First-principles data

PBEsol on rescaled r²SCAN geometries predicts that cleavage through a sheet of Co on Mo sites in the (001) plane of MoSi2 in I4/mmm (C11b structure, 2.44 Co per nm² or 1 per 4 primitive cells of the plane, neutral cell, cut between atomic planes 1.33 Å apart, with Si outermost on both sides) (remark: not checked against measurements) has a change in unrelaxed cleavage energy per Co atom with respect to the pristine crystal of -1.17 eV, an ideal cleavage strength (rigid separation, estimated at the opening where the r2SCAN stress peaks) of 33.3 GPa and a peak traction change Δσ$_{max}$/σ$_{max}$,0 relative to the pure crystal (estimated at the r²SCAN peak opening) of -7.0 %.
r²SCAN+rVV10 on r²SCAN geometries gives (0001) cleavage through a layer of substitutional Co on Ru sites in hexagonal Ru in P6$_{3}$/mmc (3.95 Co per nm² or 1 per 4 primitive cells of the plane, neutral cell, cut between atomic planes 2.13 Å apart) (remark: not checked against measurements) a change in unrelaxed cleavage energy per Co atom with respect to the pristine crystal of -0.57 eV, an ideal cleavage strength (rigid separation, estimated at the opening where the r2SCAN stress peaks) of 39.8 GPa and a peak traction change Δσ$_{max}$/σ$_{max}$,0 relative to the pure crystal (estimated at the r²SCAN peak opening) of -5.2 %.